Computed values

crystal	system	theory	remark	result
neutral He atom interacting with a neutral Rh atom in vacuum	lowest-energy state found, with respect to the isolated atoms	scalar-relativistic Hartree-Fock	not checked against measurements	E_int at R = 0.7 Å 67.73 eV; E_int at R = 0.8 Å 41.44 eV; E_int at R = 0.9 Å 25.91 eV; E_int at R = 1 Å 16.40 eV; E_int at R = 1.1 Å 10.53 eV; E_int at R = 1.2 Å 6.888 eV
neutral Al atom interacting with a neutral La atom in vacuum	lowest-energy state found, with respect to the isolated atoms	scalar-relativistic LDA	not checked against measurements	E_int at R = 0.6 Å 769.3 eV; E_int at R = 0.7 Å 461.9 eV; E_int at R = 0.8 Å 287.3 eV; E_int at R = 0.9 Å 189.0 eV; E_int at R = 1 Å 131.1 eV; E_int at R = 1.1 Å 93.30 eV
neutral Sc atom interacting with a neutral I atom in vacuum	lowest-energy state found, with respect to the isolated atoms	scalar-relativistic CCSD(T)	not checked against measurements	E_int at R = 0.7 Å 632.2 eV; E_int at R = 0.8 Å 403.2 eV; E_int at R = 0.9 Å 270.3 eV; E_int at R = 1 Å 185.4 eV; E_int at R = 1.1 Å 127.0 eV; E_int at R = 1.2 Å 86.29 eV
neutral C atom interacting with a neutral Si atom in vacuum	lowest-energy state found, with respect to the isolated atoms	scalar-relativistic r2SCAN	not checked against measurements	E_int at R = 0.07 Å 10888.9 eV; E_int at R = 0.1 Å 6465.5 eV; E_int at R = 0.125 Å 4543.5 eV; E_int at R = 0.15 Å 3358.7 eV; E_int at R = 0.2 Å 2039.4 eV; E_int at R = 0.25 Å 1344.2 eV
neutral B atom interacting with a neutral Fe atom in vacuum	lowest-energy state found, with respect to the isolated atoms	scalar-relativistic LDA	not checked against measurements	E_int at R = 0.8 Å 44.69 eV; E_int at R = 0.9 Å 23.72 eV; E_int at R = 1 Å 11.54 eV; E_int at R = 1.1 Å 4.554 eV; E_int at R = 1.2 Å 0.441 eV; E_int at R = 1.3 Å -1.961 eV
an isolated pair of neutral Cs and Au atoms	lowest electronic state found, relative to the separate atoms	scalar-relativistic r2SCAN	not checked against measurements	E_int at R = 0.4 Å 9107.1 eV; E_int at R = 0.45 Å 6375.0 eV; E_int at R = 0.5 Å 4620.1 eV; E_int at R = 0.6 Å 2581.9 eV; E_int at R = 0.7 Å 1495.0 eV; E_int at R = 0.8 Å 905.4 eV
neutral Ba atom interacting with a neutral Pt atom in vacuum	lowest-energy state found, with respect to the isolated atoms	scalar-relativistic Hartree-Fock	not checked against measurements	E_int at R = 0.4 Å 9097.5 eV; E_int at R = 0.45 Å 6361.2 eV; E_int at R = 0.5 Å 4605.3 eV; E_int at R = 0.6 Å 2566.5 eV; E_int at R = 0.7 Å 1485.0 eV; E_int at R = 0.8 Å 896.6 eV
an isolated pair of neutral K and Ti atoms	lowest electronic state found, relative to the separate atoms	scalar-relativistic LDA	not checked against measurements	E_int at R = 0.2 Å 8059.6 eV; E_int at R = 0.25 Å 5139.3 eV; E_int at R = 0.3 Å 3378.7 eV; E_int at R = 0.35 Å 2311.5 eV; E_int at R = 0.4 Å 1629.8 eV; E_int at R = 0.45 Å 1179.2 eV
an isolated pair of neutral Ni and Zn atoms	lowest electronic state found, relative to the separate atoms	scalar-relativistic PBE0	not checked against measurements	E_int at R = 0.25 Å 8786.7 eV; E_int at R = 0.3 Å 5702.8 eV; E_int at R = 0.35 Å 3907.0 eV; E_int at R = 0.4 Å 2628.3 eV; E_int at R = 0.45 Å 1803.5 eV; E_int at R = 0.5 Å 1273.4 eV
neutral Br atom interacting with a neutral Ta atom in vacuum	lowest-energy state found, with respect to the isolated atoms	scalar-relativistic LDA	not checked against measurements	E_int at R = 0.8 Å 514.9 eV; E_int at R = 0.9 Å 316.8 eV; E_int at R = 1 Å 198.9 eV
neutral K atom interacting with a neutral Hg atom in vacuum	lowest-energy state found, with respect to the isolated atoms	scalar-relativistic LDA	not checked against measurements	E_int at R = 2.2 Å 2.379 eV; E_int at R = 2.4 Å 1.145 eV; E_int at R = 2.6 Å 0.460 eV; E_int at R = 2.8 Å 0.088 eV; E_int at R = 3 Å -0.103 eV; E_int at R = 3.25 Å -0.203 eV
an isolated pair of neutral Be and N atoms	lowest electronic state found, relative to the separate atoms	scalar-relativistic LDA	not checked against measurements	E_int at R = 0.25 Å 467.3 eV; E_int at R = 0.3 Å 309.0 eV; E_int at R = 0.35 Å 212.4 eV; E_int at R = 0.4 Å 151.3 eV; E_int at R = 0.45 Å 111.5 eV; E_int at R = 0.5 Å 84.74 eV
an isolated pair of neutral O and Sb atoms	lowest electronic state found, relative to the separate atoms	scalar-relativistic LDA	not checked against measurements	E_int at R = 1.1 Å 36.91 eV; E_int at R = 1.2 Å 19.06 eV; E_int at R = 1.3 Å 7.956 eV; E_int at R = 1.4 Å 1.271 eV; E_int at R = 1.5 Å -2.588 eV; E_int at R = 1.6 Å -4.667 eV
neutral Ga atom interacting with a neutral Nb atom in vacuum	lowest-energy state found, with respect to the isolated atoms	scalar-relativistic Hartree-Fock	not checked against measurements	E_int at R = 2.2 Å 0.429 eV; E_int at R = 2.4 Å -0.312 eV
neutral O atom interacting with a neutral Hg atom in vacuum	lowest-energy state found, with respect to the isolated atoms	scalar-relativistic r2SCAN	not checked against measurements	E_int at R = 0.5 Å 989.1 eV; E_int at R = 0.6 Å 544.5 eV; E_int at R = 0.7 Å 311.4 eV; E_int at R = 0.8 Å 184.6 eV; E_int at R = 0.9 Å 111.8 eV; E_int at R = 1 Å 67.95 eV
neutral Ni atom interacting with a neutral Y atom in vacuum	lowest-energy state found, with respect to the isolated atoms	scalar-relativistic CCSD(T)	not checked against measurements	E_int at R = 1.8 Å -1.272 eV; E_int at R = 2 Å -2.429 eV
neutral H atom interacting with a neutral Ge atom in vacuum	lowest-energy state found, with respect to the isolated atoms	scalar-relativistic LDA	not checked against measurements	E_int at R = 0.25 Å 421.6 eV; E_int at R = 0.3 Å 273.2 eV; E_int at R = 0.35 Å 185.5 eV; E_int at R = 0.4 Å 131.3 eV; E_int at R = 0.45 Å 96.20 eV; E_int at R = 0.5 Å 72.30 eV
neutral H atom interacting with a neutral Hg atom in vacuum	lowest-energy state found, with respect to the isolated atoms	scalar-relativistic MP2	not checked against measurements	E_int at R = 0.3 Å 537.8 eV; E_int at R = 0.35 Å 372.2 eV; E_int at R = 0.4 Å 264.1 eV; E_int at R = 0.45 Å 190.7 eV; E_int at R = 0.5 Å 139.7 eV; E_int at R = 0.6 Å 77.78 eV
an isolated pair of neutral Li and Cd atoms	lowest electronic state found, relative to the separate atoms	scalar-relativistic Hartree-Fock	not checked against measurements	E_int at R = 2.4 Å 0.503 eV; E_int at R = 2.6 Å 0.259 eV
an isolated pair of neutral Si and Kr atoms	lowest electronic state found, relative to the separate atoms	scalar-relativistic PBE0	not checked against measurements	E_int at R = 1.1 Å 73.15 eV; E_int at R = 1.2 Å 50.09 eV; E_int at R = 1.3 Å 34.01 eV; E_int at R = 1.4 Å 22.97 eV; E_int at R = 1.5 Å 15.48 eV; E_int at R = 1.6 Å 10.43 eV
neutral Co atom interacting with a neutral Ru atom in vacuum	lowest-energy state found, with respect to the isolated atoms	scalar-relativistic r2SCAN	not checked against measurements; r2SCAN's free Co atom has a configuration that isn't the lowest in CCSD(T)	E_int at R = 0.9 Å 177.0 eV; E_int at R = 1 Å 104.6 eV; E_int at R = 1.1 Å 61.51 eV; E_int at R = 1.2 Å 35.60 eV; E_int at R = 1.3 Å 20.12 eV; E_int at R = 1.4 Å 10.92 eV
neutral Sr atom interacting with a neutral Ru atom in vacuum	lowest-energy state found, with respect to the isolated atoms	scalar-relativistic PBE0	not checked against measurements	E_int at R = 0.3 Å 10114.0 eV; E_int at R = 0.35 Å 6828.3 eV; E_int at R = 0.45 Å 3427.6 eV; E_int at R = 0.5 Å 2453.3 eV; E_int at R = 0.6 Å 1365.7 eV; E_int at R = 0.7 Å 819.3 eV
neutral Mg atom interacting with a neutral Ag atom in vacuum	lowest-energy state found, with respect to the isolated atoms	scalar-relativistic ωB97M-V	not checked against measurements	E_int at R = 1.1 Å 63.08 eV; E_int at R = 1.2 Å 40.21 eV; E_int at R = 1.3 Å 25.93 eV; E_int at R = 1.4 Å 16.89 eV; E_int at R = 1.5 Å 11.07 eV; E_int at R = 1.6 Å 7.229 eV
neutral H atom interacting with a neutral Ga atom in vacuum	lowest-energy state found, with respect to the isolated atoms	scalar-relativistic Hartree-Fock	not checked against measurements	E_int at R = 0.6 Å 40.58 eV; E_int at R = 0.7 Å 24.97 eV; E_int at R = 0.8 Å 15.24 eV; E_int at R = 0.9 Å 8.814 eV; E_int at R = 1 Å 4.632 eV; E_int at R = 1.1 Å 1.924 eV